First-principles data

The boron–carbon complex (B_N–C_N) in h-boron nitride (at the measured lattice, charge +3, atom: B with 1 C at 1.54 Å, 2 N at 1.54 to 1.57 Å and 1 B at 1.93 Å, part of the defect) was studied in r²SCAN, where its Bader charge of B (ground state) equals 2.04 e and its change in the Bader charge of B (from the perfect crystal) equals -0.18 e.

Within r²SCAN, an interstitial boron atom in zirconium nitride in Fm-3m (most stable site, B takes a site of N and pushes that atom out, B next to 1 N, host N displaced off the lattice sites) is found to have a Bader charge of B of -0.78 e and a Bader volume of B of 11.0 Å³.